DFT results

1. BaCu2In (Pmma, No. 51): r²SCAN energy of formation -0.2 eV/atom
2. Hf3SnO8 (C2/m): r²SCAN (remark: without LO-TO splitting) top optical phonon 789 cm-1
3. AlIn3N4 (P-43m, No. 215): r²SCAN (remark: without LO-TO splitting) top optical phonon 647 cm-1
4. CuK5O2Te (P4/mmm, No. 123): GGA-PBEsol (remark: doubtful) mean electronic relative permittivity 3.459, mean lattice thermal conductivity at 300 K 1.498 W/(m K), lattice thermal conductivity across the c axis at 300 K 1.550 W/(m K), lattice thermal conductivity along the c axis at 300 K 1.395 W/(m K), mean lattice thermal conductivity at 300 K with a single isotope of each element 1.506 W/(m K), long-wavelength refractive index (mean over directions) 1.860